Simulation summary

- amorphous indium gallium zinc oxide with an atomic ratio of In:Ga:Zn = 1:1:4, O atom (bonded to 1 Ga and 2 Zn; to 1 Ga and 3 Zn without the defect; 2.65 Å from the defect) at an O vacancy with one H 3.8 Å away (charge -1; as H on metal; the missing O was bonded to 1 In, 1 Ga and 2 Zn; the metals nearest to the vacant site are Zn at 1.6 Å, In at 1.6 Å, Zn at 2.1 Å, Zn at 2.4 Å and Ga at 2.9 Å): r2SCAN (remark: such values missed their lab check; a learned potential made the glass; it may ionize in a larger cell; metals trap two of the electrons, and in HSE06 such forms are almost never as stable as charge +1) C_Q(¹⁷O) -2.75 MHz, asymmetry parameter of the nuclear quadrupole interaction 0.57
- NiCl2(10-14) with one added NiCl2 unit, reaction Ni* + Cl* + HI(g) → NiI* + HCl(g) at the added Ni atom (originally bonded to 4 Cl), 1.44 nm² cell: HSE06-D3(BJ)//r²SCAN+rVV10 (remark: not checked against measurements) reaction energy ΔE for taking up the ligand -0.36 eV